crystal, space group, case, theory, max. long-lived d moment (PM state) [μ_B], largest instantaneous d-shell moment m_inst [μ_B]
(11-20) rhombohedral NbCrCN surface, #160, d_slab = 7.6 Å, PBEsol+DMFT, 1.906, 2.490
Mo3VS6Se2, Pm, "neutral Se-on-S antisite (site 2 of 6), 24-atom cell", PBEsol+DMFT, 0.281, 1.806
rhombohedral CoMgO3, #148, -, PBEsol+DMFT, 0.977, 1.544
rutile VO2, #136, "sulfur at the oxygen position (S_O), substituted fraction x = 1/16", PBEsol+DMFT, 1.420, 1.918
T′-type Ni2La3O6, -, "fluorine at the oxygen position (FO) (4-fold site), substituted fraction x = 1/18", PBEsol+DMFT, 0.486, 1.039
cubic Co7Fe, #225, -, PBEsol+DMFT, 1.685, 2.310
rhombohedral In7Te10, #155, "nickel at the tellurium position (NiTe) (site 5 of 5), substituted fraction x = 1/20", PBEsol+DMFT, 0.005, 0.486
monoclinic Pd10Mn, #12, -, PBEsol+DMFT, 4.115, 4.191